Calculated properties

* Al3Fe2La in P6/mmm: DFT-r2SCAN principal EFG component V_zz at the Al site -1.94 ×10²¹ V/m², η of the EFG at Al 0.86, absolute value of eQV_zz/h at the aluminum nucleus 6.86 MHz, Al NQR frequency ν_NQR (highest line) 1.86 MHz
* ordered GaSe0.75S0.25 in P63mc, mobile electrons: HSE06 + SOC maximum PF/τ at 300 K 13 ×10¹⁰ W/(m K² s), maximum PF/τ at 600 K 38 ×10¹⁰ W/(m K² s), maximum PF/τ at 900 K 70 ×10¹⁰ W/(m K² s)
* Zn3Pt4ScLa2 in P-4m2: DFT-r2SCAN η of the EFG at La 0.08
* Sc3AuGa3 in Imm2, 197Au Mössbauer spectrum: DFT-r2SCAN Au Mössbauer ΔE_Q 3.75 mm/s, principal EFG component V_zz at the Au site 35.3 ×10²¹ V/m², η of the EFG at Au 0.09
* Al3MnZn2S8 in R-3m: r2SCAN + SOC magnetocrystalline anisotropy energy per unit volume 0.0051 MJ/m³, magnetocrystalline anisotropy energy 0.0080 meV per magnetic atom
* stibiocolumbite (NbSbO4), tungsten at the niobium position, in the growth environment that most promotes this defect: r2SCAN with HSE06 band edges (remark: further charges may be stable) E_f(q = +1, E_F = E_VBM) -2.41 eV, E_f(q = 0, E_F = E_VBM) 0.62 eV
* scheelite-type zirconium germanate, germanium on the zirconium site, in the growth environment that most promotes this defect: r2SCAN with HSE06 band edges (remark: further charges may be stable) E_f(q = +3, E_F = E_VBM) -0.52 eV
* KInBr3 in P-3, electrons: HSE06 + SOC Seebeck coefficient (1e+21 cm⁻³ doping, 300 K) -15 μV K⁻¹
* Al2Fe3La in P6/mmm: r2SCAN + SOC magnetocrystalline anisotropy energy per unit volume 0.24 MJ/m³, magnetocrystalline anisotropy energy 0.049 meV per magnetic atom
* AuSrBa4 in P21/m: DFT-r2SCAN principal EFG component V_zz at the Au site -14.2 ×10²¹ V/m², η of the EFG at Au 0.67
* CuBa2O2Br in R-3m: GW (G0W0@r2SCAN) theoretical direct gap E_g^dir 4.26 eV, theoretical E_gap with SO coupling 4.25 eV, theoretical E_g^dir (with SOC) 4.25 eV
* Ta6TlCs2Cl18 in R-3: r2SCAN+rVV10 formation enthalpy -1.70 eV per atom